First-principles data

Q: What does PBEsol on HSE06 geometries give for substitutional Ni on the Si site in β-silicon carbide (3C polytype, charge 0, spin 1, about Cs symmetry, nucleus: Si with 4 C at 1.88 to 1.90 Å, 3.09 Å from the atom with the most spin) (remark: the isotropic part lacks core polarization)?
A: The isotropic ²⁹Si hyperfine coupling a is -3.75 MHz and the axial ²⁹Si hyperfine coupling b (A∥ = a + 2b) is 0.27 MHz.

Task: estimate the ωB97M-V/C-PCM//B3LYP-D4 result for H2PO4⁻-mediated Si–N bond scission in the SiCN model cluster Si(CH3)3-NHSiH3 in water (with 3 extra water molecules treated explicitly, 1 mol L⁻¹ etchant, direct pathway involving no adduct) (remark: this method missed its lab check; the change with temperature is unreliable; ωB97M-V's Si-N barriers are far below those from measured etch rates).
Answer: log10 of the Eyring rate per bond in s⁻¹ (80 °C, 1 mol/L of etchant) -5.7 and log10 of the Eyring rate per bond in s⁻¹ (160 °C, 1 mol/L of etchant) -4.1

Task: estimate the HISS result for interstitial C near the interface of Al2O3 on 4H-SiC(0001) (3.6 Å into the 4H-SiC from interface 2, the C face, (000-1), of 4H-SiC against Al2O3, bonded to 1 C + 3 Si at charge +2, bonded to 1 C + 3 Si at charge -2) (remark: one site in one model; shallow levels aren't counted; includes a wider rearrangement of the stack).
Answer: stable charge with the Fermi level at the VBM of 4H-SiC 2 e and stable charge with the Fermi level at the CBM of 4H-SiC -2 e

Q: What does r²SCAN on HSE06 geometries give for a complex of substitutional Si on the Al site and substitutional Zr on the Al site in w-aluminum nitride (charge +1, spin 1/2, about C1 symmetry, nucleus: Zr with 5 N at 2.03 to 2.73 Å, part of the defect and with the most spin) (remark: hardly checked against measurements for such a metal; much of the isotropic part may be the PAW potential's error; the isotropic part is numerically unsure by about 3 MHz; the orbital term is left out, and may be large; the isotropic part lacks core polarization; in a test radical the isotropic part was over 25% off the all-electron value)?
A: The isotropic ⁹¹Zr hyperfine coupling a is 63.1 MHz.

Task: estimate the LAK on r²SCAN geometries result for an O atom (bonded to 4 Zn at 1.96 to 2.06 Å) (the higher in coupling of 2 such) in amorphous Ga-Zn-O with Ga:Zn = 1:5 (pristine, quenched model 5) (remark: such values missed their lab check; a learned potential made the glass).
Answer: quadrupole coupling C_Q of ¹⁷O 2.52 MHz

Task: estimate the HSEsol result for a complex of substitutional Mg on the Al site and substitutional Si on the Al site in rhombohedral lanthanum aluminate (lowest-energy configuration for each charge state) (remark: rough, as the host's stress is far from linear; the supercell may bias an open shell's anisotropy; not checked against measurements).
Answer: lowest principal value of the elastic dipole (positive if it expands the crystal) (charge +2, Fermi level at the valence band top) -1.8 eV, middle principal value of the elastic dipole (positive if it expands the crystal) (charge +2, Fermi level at the valence band top) 5.1 eV and highest principal value of the elastic dipole (positive if it expands the crystal) (charge +2, Fermi level at the valence band top) 11.7 eV

Task: estimate the HSE06 on r²SCAN geometries result for an In atom (bonded to 6 O; 3.62 Å from the defect) at interstitial H (charge +1; as a hydroxyl; nearest metals In at 2.7 Å, In at 2.7 Å, In at 2.7 Å, In at 3.2 Å and In at 3.2 Å) in amorphous In-Ga-Zn oxide (In:Ga:Zn = 10:1:1) (remark: such values missed their lab check, which had only other elements; a learned potential made the glass; the structure isn't a minimum in HSE06).
Answer: quadrupole coupling C_Q of ¹¹⁵In -175 MHz

Task: estimate the r²SCAN+rVV10 result for the reaction GaCl3(g) → GaCl2* + Cl* (dissociative adsorption; GaCl2 goes to the P atom and Cl to the In atom) at two bonded surface atoms (bare In and bare P) on clean InP(110) surface (lateral cell area of 1.47 nm²).
Answer: zero-point correction to the activation barrier (from the adsorbed state) -0.01 eV, zero-point correction to the transition-state energy (relative to the separated reactants) 0.01 eV, zero-point correction to the adsorption energy before reaction 0.03 eV and zero-point correction to the reaction energy (from the separated reactants to the product) 0.02 eV

Task: estimate the ωB97M-V//ωB97X-D3(BJ) result for the gas-phase dissociative ionization e⁻ + MgCp(vinyl) → Mg(vinyl) + Cp⁺ + 2 e⁻ (remark: not checked against measurements).
Answer: thermochemical threshold energy at 0 K 12.00 eV

Q: What does ωB97M-V//ωB97X-D3(BJ) give for the gas-phase dissociative electron attachment e⁻ + MnCp(CO)(CNMe) → MnCp(CO) + CNMe⁻ (as loosely held pieces) (CNMe: methyl isocyanide) (remark: not checked against measurements; a ground state's spin is unsure)?
A: The thermochemical threshold energy at 0 K is 1.27 eV.

Q: What does rev-vdW-DF2//r²SCAN+rVV10 give for the ligand transfer F* + Sn(acac)2 → acac* + SnF(acac), which hands acac to a top Hf atom (originally bonded to 5 F and 1 O) on amorphous HfO2 (6.7 F nm⁻²) (A = 1.19 nm² per surface cell) (remark: r2SCAN+rVV10 missed its lab check on barriers; a higher saddle may lie on the way; a lower path may exist; a more strongly bound state lies off this path; one patch of a glass that a learned potential made; the saddle may be that of another motion; the surface is metastable, as it has a lower form)?
A: The overall barrier (largest rise from any state to a later one, desorption included) is 0.82 eV.

Q: What does LAK ΔSCF on r²SCAN geometries give for an In atom (neighbours O at 2.12, 2.17, 2.18 and 2.29 Å; H at 1.82 Å; nearest metal Zn at 2.99 Å; 1.82 Å from the defect) at an O vacancy holding two H (charge 0; as two H on metals; the missing O was bonded to 3 In and 1 Zn; nearest metals In at 2.0 Å, Zn at 2.3 Å, In at 2.5 Å, In at 2.5 Å and Zn at 2.6 Å) in non-crystalline In–Ga–Zn oxide with [In]:[Ga]:[Zn] = 2:1:3 (remark: not checked against measurements; a learned potential made the glass)?
A: The core-level In 3d binding-energy shift (relative to its element's mean in the defect-free film) is 0.01 eV.

Task: estimate the DFT-PBEsol result for the band of the bend of CH bonded to two C (the 6th highest in wavenumber of 9 such; one mode per cell) at the reacting site after the step Si-H* + SiPh(OMe)3 → Si-SiPh(OMe)2* + MeOH on (2×1)-reconstructed Si(100) surface with each dimer atom capped by a single H (A_cell = 1.2 nm²) (remark: not checked against measurements; the product may have lower forms).
Answer: infrared intensity (per cell, field normal to the surface) 0.0 km/mol

Task: estimate the DFT-r2SCAN result for RuO2 (P42/mnm) (rutile-type structure, in tension along [110], other stresses relaxed) (remark: run without spin, though a magnetic state lies lower at the highest stress; past the peak, where the crystal may have given way; past the first instability in r2SCAN).
Answer: true tensile stress (at 9.7% tensile strain) 21.1 GPa

Task: estimate the r²SCAN ΔSCF result for an In atom (with a share of the trapped electrons; neighbours O at 2.10, 2.13, 2.15 and 2.18 Å; nearest metal In at 2.93 Å; 1.54 Å from the defect) at an O vacancy with one H 3.7 Å away (charge -1; as H on metal; the missing O was bonded to 1 In and 2 Ga; the metals nearest to the vacant site are In at 1.5 Å, In at 2.0 Å, In at 2.4 Å, In at 3.3 Å and Ga at 3.3 Å) in amorphous In-Ga-O with In:Ga = 1:1 (remark: not checked against measurements; a learned potential made the glass; it may ionize in a larger cell; metals trap two of the electrons, and in HSE06 such forms are almost never as stable as charge +1; without the cell's charged background, about 0.2 eV higher per unit of positive charge).
Answer: core-level In 3d binding-energy shift (relative to its element's mean in the defect-free film) -0.43 eV

Task: estimate the ωB97M-V//ωB97X-D3(BJ) result for gaseous AlMe2(PH3) (name: dimethyl(phosphine)aluminium).
Answer: change in the anion's energy on relaxing from the neutral's geometry (the anion is in loosely held pieces) -0.35 eV

Task: estimate the PBEsol on r²SCAN+rVV10 geometries result for perovskite SrZrO3 with 1 Nb for Zr and 1 N for O in 8 formula units (lowest arrangement found, stress-free, space group P1, pseudocubic axes a ≤ b ≤ c) (remark: this method missed its lab check).
Answer: optical permittivity along a 4.81, optical permittivity along b 4.83 and optical permittivity along c 4.98

Q: What does DFT-HSE06 give for a complex of substitutional Nb on the Zr site and substitutional Sc on the Zr site in monoclinic zirconia (charge +1, spin 1/2, about C1 symmetry, nucleus: Zr with 7 O at 2.06 to 2.26 Å, 2.26 Å from the atom with the most spin) (remark: a lower, rearranged state exists; the isotropic part lacks core polarization)?
A: The axial ⁹¹Zr hyperfine coupling b (A∥ = a + 2b) is 0.44 MHz.

Q: What does ωB97M-V/SMD//B3LYP-D4 give for the aqueous cleavage of the Si-O bond of Si(OSi(OH)3)2(OH)-OSi(OH)3 (a cluster model of SiO2) by water (helped by H3PO4) (microsolvated by 3 extra waters, 1 mol/L etchant, associative route) (remark: this method missed its lab check; the change with temperature is unreliable)?
A: The Gibbs energy barrier at 80 °C (largest rise from the reactants or any minimum reached first) is 94.8 kJ/mol, the log10 of the Eyring rate per bond in s⁻¹ (80 °C, 1 mol/L of etchant) is -1.2, the Gibbs energy barrier at 160 °C (largest rise from the reactants or any minimum reached first) is 115.6 kJ/mol and the log10 of the Eyring rate per bond in s⁻¹ (160 °C, 1 mol/L of etchant) is -1.0.

Q: What does LAK on r²SCAN geometries give for an O atom (bonded to 4 Zn; 2.69 Å from the defect) at two interstitial H from a split H2 (charge 0; as one H on metal and a hydroxyl; the metals nearest to either H are Zn at 1.7 Å, Zn at 1.7 Å, Zn at 2.3 Å, Zn at 2.4 Å and Zn at 2.6 Å) in amorphous In-Zn-O with In:Zn = 1:5 (remark: such values missed their lab check; a learned potential made the glass)?
A: The quadrupole coupling C_Q of ¹⁷O is 2.54 MHz.

Task: estimate the HISS result for a complex of substitutional Al on the Ga site and an O interstitial in InGaZnO4 (IGZO) (P2/m) (cation-ordered structure, total magnetic moment 1 μB for q = +1 and 0 μB for q = 0) (remark: such barriers missed their lab check, and real ones can be far lower).
Answer: classical capture barrier from the configuration-coordinate curves (electron capture at charge +1) 0.20 eV, Marcus capture barrier (electron capture at charge +1) 0.27 eV, classical capture barrier from the configuration-coordinate curves (hole capture at charge 0) 0.01 eV and Marcus capture barrier (hole capture at charge 0) 0.02 eV

Q: What does r²SCAN+rVV10 give for In5 cluster on Pt(111) (most stable of the structures adsorbed flat) (remark: the program warned about an electronic state)?
A: The shortest In-In distance within the cluster is 3.25 Å, the shortest distance to a surface Pt atom is 2.66 Å, the net Bader charge on the cluster is 2.65 e, the net Hirshfeld spin moment on the cluster is 0.0 μB and the adhesion energy against the free cluster frozen in this shape (positive if bound) is 15.16 eV.

Q: What does LDA on r²SCAN+rVV10 geometries give for a Wulff-shaped particle of α (corundum, R-3c) Ga2O3 (with water at a chemical potential of -1.5 eV from a free molecule's energy at 0 K, from bulk and surface energies alone) (remark: the same calculation in r2SCAN+rVV10 missed its lab check; probably wrong, as the bulk phases come out in the wrong order)?
A: The equivalent sphere diameter above which it is more stable than the β (C2/m) phase (at that phase's density) is 46 nm.

Task: estimate the optB86b-vdW on r²SCAN geometries result for dissolved Os in RhAl (Pm-3m) (rich limits set by the pure elements or spontaneous vacancies, ignoring other compounds) (remark: the same calculation in r2SCAN missed its lab check).
Answer: equilibrium activation energy of diffusion by Rh vacancies, from its most stable site (Rh-rich) 6.19 eV and equilibrium activation energy of diffusion by Rh vacancies, from its most stable site (Al-rich) 4.46 eV

Task: estimate the TASK on r²SCAN geometries result for cadmium-doped GaP (F-43m) with a dopant concentration of 7.7×10²⁰ atoms/cm³ (3.12% of the gallium replaced) (neutral dopants arranged periodically, fixed undoped r2SCAN cell, without spin-orbit interaction) (remark: not checked against measurements).
Answer: number of free holes per dopant 1

Task: estimate the HSE06-D3//r²SCAN+rVV10 result for SiHMe3 adsorbed on bare rutile TiO2(110) (undissociated, 0.87 molecules/nm²) (remark: not checked against measurements; depends on the slab's thickness; at best metastable, as a reacted form is lower in r2SCAN+rVV10).
Answer: adsorption energy (negative if bound) -1.12 eV

Q: What does r²SCAN+rVV10 give for 1L-SiS in the SnS-type phase (lowest form kept from a search in a 2×2 cell, on the polar form's lattice, space group Pc) (remark: not checked against measurements; only roughly relaxed, and may have returned to the polar or another known form)?
A: The magnitude of the electrostatic potential step across it is 0.17 V and the thickness between its outer atomic planes is 3.10 Å.

Task: estimate the PBEsol (partly with r²SCAN force constants) + T-matrix and Boltzmann transport result for a Si interstitial in bixbyite indium oxide (Ia-3) (net charge +4 per defect, number density 1 x 10^20/cm^3, scattering by free charge carriers excluded) (remark: the same calculation in r2SCAN missed its lab check on dopants that give free carriers; the defect's scattering is probably a little low).
Answer: mean phonon-defect scattering rate (0.5 THz) 0.40 ns⁻¹, mean phonon-defect scattering rate (1 THz) 8.6 ns⁻¹, mean phonon-defect scattering rate (1.5 THz) 67 ns⁻¹, mean phonon-defect scattering rate (2 THz) 130 ns⁻¹, mean phonon-defect scattering rate (3 THz) 170 ns⁻¹ and mean phonon-defect scattering rate (4 THz) 150 ns⁻¹

Q: What does HSE06 (relaxed in HSE06) + transition-state theory with r²SCAN prefactors give for interstitial H in amorphous Sn-Zn oxide (Sn:Zn = 1:2) (154-atom sample no. 1) (remark: a learned potential made the glass; the activation energy is too high, to judge by measurements on In-Ga-Zn oxides)?
A: The activation energy of the defect's diffusivity (charge +1, 100 to 400 °C) is 1.15 eV and the log10 of the diffusivity's Arrhenius prefactor in cm²/s (charge +1, 100 to 400 °C) is -2.9.

Q: What does rev-vdW-DF2 give for the reaction AlH(CH3)2* → AlH(CH3)* + CH3* on Al-terminated RuAl(100) precovered with 2.5 acac per nm² (1.61 nm² cell, acac: acetylacetonate) (remark: this method puts whole depositions too far uphill)?
A: The reaction energy (each species adsorbed separately) is -0.84 eV.

Task: estimate the transition-state theory with Eckart tunneling on PBE0-D3(BJ)//ωB97X-D3(BJ) result for the gas-phase reaction PtH(CH3)(COD) + SiH4 → PtH2(COD) + SiH3CH3 (cod: 1,5-cyclooctadiene) (remark: not checked against measurements).
Answer: log10 of the rate constant in cm³ molecule⁻¹ s⁻¹ (100 °C, high-pressure limit) -25.2, log10 of the rate constant in cm³ molecule⁻¹ s⁻¹ (200 °C, high-pressure limit) -22.9, log10 of the rate constant in cm³ molecule⁻¹ s⁻¹ (300 °C, high-pressure limit) -21.4 and log10 of the rate constant in cm³ molecule⁻¹ s⁻¹ (400 °C, high-pressure limit) -20.3

Q: What does rev-vdW-DF2//r²SCAN+rVV10 give for the ligand transfer F* + Ga(CH3)3 → CH3* + GaF(CH3)2, which hands CH3 to a top Hf atom (originally bonded to 6 F) on HfF4 (amorphous) (A = 1.39 nm² per surface cell) (remark: not checked against measurements; one site of one small amorphous model)?
A: The adsorption energy before reaction (negative if bound) is -0.69 eV, the reaction energy (from the separated reactants to the separated products) is 0.89 eV, the reaction energy (from the separated reactants to the adsorbed products, before desorption) is -0.70 eV and the desorption energy of the gaseous product is 1.59 eV.